Compound  Symmetry  Theory  Result
AgTeSe$_{2}$  I4mm  r²SCAN  Fermi-level DOS projected onto Ag 4d orbitals (per eV per Ag atom) 0.10; Fermi-level DOS projected onto Te 5s orbitals (per eV per Te atom) 0.013; Fermi-level DOS projected onto Te 5p orbitals (per eV per Te atom) 0.39; Fermi-level DOS projected onto Se 4p orbitals (per eV per Se atom) 0.32
Sc$_{3}$PtAg$_{2}$  Cmmm  r²SCAN  Fermi-level DOS projected onto Sc 3d orbitals (per eV per Sc atom) 0.80; Fermi-level DOS projected onto Pt 5d orbitals (per eV per Pt atom) 0.21; Fermi-level DOS projected onto Ag 4d orbitals (per eV per Ag atom) 0.070